First-principles data

| Formula | Space group | Theory | Shear modulus [GPa] | Young's modulus [GPa] |
|---|---|---|---|---|
| Rb₄Mg₃Hg₃Te₈ | #23 | r2SCAN+rVV10 | 9 | 23 |
| AuBiSb | #198 | r2SCAN+rVV10 | 23.7 | 64.8 |
| In₅SnO₈ | #216 | r2SCAN+rVV10 | 25 | 70 |
| CaSn4Se5 | I4/m | r2SCAN+rVV10 | 30 | 76 |
| Ti₂NbO₅N | #14 | r2SCAN | 105 | 271 |
| Be₇SiN₆ | #166 | r2SCAN | 161 | 386 |
| InOBr | #87 | r2SCAN+rVV10 | 19 | 51 |
| GeBr₂Cl₂ | #216 | r2SCAN+rVV10 | 4 | 9 |